At the r2SCAN level, triclinic LiP3 (P1) shows a calculated E_g of 1.62 eV.
At the r2SCAN level, orthorhombic Mg2AlO2(BO3) (Pbam) shows a net magnetic moment μ of 0.00 Bohr magnetons per atom.
At the r2SCAN level, the orthorhombic Rb3Au7(201) surface (Cmmm) shows a surface energy per unit area of 0.44 J m-2.
At the r2SCAN level, tetragonal GaAlP2 (P-4m2) (temperature: 300, grain: 20) shows a c-axis κ_lat at 300 K from first-principles Boltzmann transport (r²SCAN) of 42.55 W/m·K.
According to r2SCAN, cubic SrCaAlVO6 (F-43m) has a net magnetic moment μ of 0.00 Bohr magnetons per atom.
According to r²SCAN+rVV10, rhombohedral Na4CdP2 (R-3m) has a net magnetic moment μ of 0.00 Bohr magnetons per atom.
According to r²SCAN with the coupling to phonons, orthorhombic Mo3Tc2Si3 (Ibam) (spin-orbit: if heavy) has a γ (r2SCAN, with SOC correction if any) of 29.75 mJ/(mol K²).
At the r²SCAN+rVV10 level, the trigonal KBaCu2Sb2(11-24) surface (P-3m1) shows a surface energy per unit area of 0.73 J m-2.